Simulation summary

HfSi₂O₆ [C222, No. 21], on the lattice of TiSi2O6 / PBEsol (remark: without LO-TO splitting) / ω_max(Γ) 1239 cm^-1
ordered SrHf₀.₅Ti₀.₅O₃ [Amm2, No. 38], +1% biaxial strain in the (001) plane / SevenNet-0 (machine-learned potential) / E(ε) − E(0) 2.446 meV atom⁻¹ / avg. in-plane stress (+ = tension) 2.871 GPa